| crystal | space group | system | theory | remark | defect formation enthalpy ΔHf [eV] |
|---|---|---|---|---|---|
| monoclinic CdSr2TeO6 | C2/m, No. 12 | neutral V(O) (4-fold site), 30-atom cell, from the pure elements | MACE-MPA-0+D3(BJ) (machine-learned potential) | - | 3.00 |
| tetragonal NbZr3HfN5 | I4mm, No. 107 | neutral Hf(Zr) (site 3 of 3), 50-atom cell, from the pure elements | r²SCAN | doubtful: the cells may differ in a second way, such as a distortion that only some of them made, so their differences needn't come from the stated change | -0.44 |